Computed values

Si vacancy decorated with 3 H atoms near the interface of HfO₂ on Si(001), top interface HfO₂/Si(001), no. 1, 3.1 Å on the Si side by r2SCAN meta-GGA (remark: one site in one model; not checked against measurements) -> E_b relative to 3 free H atoms (positive if bound), at fixed charge q = -1 8.86 eV
Si vacancy with added 3 H near the interface of SiO2 on 4H-SiC(11-20), interface 1, 2.3 Å inside the 4H-SiC by HSE06 hybrid DFT (remark: one site in one model; the defect moves or rebonds away from this site; not checked against measurements) -> E_b relative to 3 free H atoms (positive if bound), at fixed charge q = -1 11.89 eV